Within r2SCAN+rVV10, an unsupported (110) nanosheet comprising 7 cationic layers of t-Hf0.5Zr0.5O2 (P42/nmc) (indices based on a 3.6 × 3.6 × 5.2 Å unit cell, layered Hf/Zr ordering, bare surfaces) (remark: not checked against measurements; the film left that phase as it relaxed, and what it became depends on the search) is found to have a mean bond distance from O to its 2 nearest-neighbor cations at the surface where the vacuum level is lower of 2.03 Å, an average QTAIM atomic charge of O coordinated to 2 cations at the surface with the lower vacuum level of -1.28 e, a mean bond distance from O to its 3 nearest-neighbor cations at the surface where the vacuum level is lower of 2.06 Å, an average QTAIM atomic charge of O coordinated to 3 cations at the surface with the lower vacuum level of -1.28 e, a mean bond distance from O to its 4 nearest-neighbor cations at the surface where the vacuum level is lower of 2.24 Å and an average QTAIM atomic charge of O coordinated to 4 cations at the surface with the lower vacuum level of -1.37 e.